DFT results

PBEsol run on amorphous SiO₂ surface with 4.1 OH groups per nm², band of the O-H stretch of OH bonded to Si (one mode per cell) at the reacting site before the step O-H* + SiMe3(OEt) → O-SiMe3* + EtOH, 1.5 nm² cell (remark: such values missed their lab check in r2SCAN+rVV10; one small patch, and a learned potential made the glass) finished: harmonic frequency = 3733 1/cm
r2SCAN run on wurtzite gallium nitride in P6₃mc, Si–Li complex (Si_Ga–Li_Ga), charge -1, Cs symmetry, local vibrational mode: the 2nd highest of 5 found about its light atoms, mainly a stretch of N-Si (remark: further local modes may be missing; may lie within the host's longitudinal optical band) finished: harmonic vibrational frequency = 763 1/cm, wavenumber ν̃ in the harmonic approximation (Si-30 replacing Si-28 on the defect's Si site) = 760 1/cm, harmonic vibrational frequency with one ¹⁴N atom 1.79 Å from the defect's Si replaced by ¹⁵N = 753 1/cm
r2SCAN+rVV10 run on Si(111) with a full monolayer of H in on-top sites, band of the rock of CH3 bonded to Si (mixed with the antisymmetric Si-C stretch of CH3 bonded to Si; the 2nd highest in wavenumber of 3 such; 2 modes per cell) at the reacting site after the step Si-H* + SiMe3(NMe2) → Si-SiMe3* + HNMe2, 1.2 nm² cell (remark: the product may have lower forms) finished: mean harmonic wavenumber weighted by IR intensity = 745 1/cm
r2SCAN+rVV10 run on hydroxyl-covered (0001) face of alpha-Al₂O₃ with 15.3 bridged OH groups/nm², band of the bend of OH bonded to two Al (mixed with the bend of OH bonded to two Al and Hf; the highest in wavenumber of 4 such; one mode per cell) at the reacting site after the step O-H* + Hf(MeCp)2Me(OMe) → O-Hf(MeCp)2(OMe)* + CH4, 1.4 nm² cell (remark: such values missed their lab check in r2SCAN+rVV10; the product may have lower forms) finished: harmonic frequency = 993 1/cm, harmonic wavenumber with deuterium substituted for hydrogen = 765 1/cm
ωB97X-D3(BJ) run on gaseous IrF2Cl, name: chlorodifluoroiridium finished: harmonic vibrational frequency of mode 1 of 6 (ascending order) = 138 1/cm, harmonic vibrational frequency of mode 2 of 6 (ascending order) = 198 1/cm, harmonic vibrational frequency of mode 3 of 6 (ascending order) = 203 1/cm, harmonic vibrational frequency of mode 4 of 6 (ascending order) = 423 1/cm, harmonic vibrational frequency of mode 5 of 6 (ascending order) = 701 1/cm, harmonic vibrational frequency of mode 6 of 6 (ascending order) = 702 1/cm
r2SCAN run on wurtzite AlN in P63mc, vacancy of Al next to interstitial H, charge 0, Cs symmetry, local vibrational mode: the 2nd highest of 3, a bend or wag of H across its bond to N (remark: the ground state's spin is unsure) finished: harmonic vibrational frequency = 964 1/cm, harmonic vibrational frequency with one ¹⁴N atom 1.03 Å from the defect's H replaced by ¹⁵N = 961 1/cm
r2SCAN run on 4H-silicon carbide, O–P complex (Oᵢ–P_Si), 4H polytype, charge +1, C1 symmetry, local vibrational mode: the 2nd highest of 3 found about its light atoms, mostly of atoms other than the defect's O and P, in a phonon gap (remark: its lab check passed, but had no case like this; the defect has a further local mode, which wasn't calculated) finished: harmonic vibrational frequency = 712 1/cm
r2SCAN+rVV10 run on (0001)-oriented β-Si₃N₄ with 6.0 NH₂ and 6.0 NH surface species per nm², band of the scissor of NH2 bonded to Si (3 modes per cell) at the reacting site before the step N-H* + Hf(OMe)4 → N-Hf(OMe)3* + MeOH, 1.5 nm² cell (remark: such values missed their lab check in r2SCAN+rVV10) finished: mean harmonic wavenumber weighted by IR intensity = 1530 1/cm, harmonic wavenumber with deuterium substituted for hydrogen = 1149 1/cm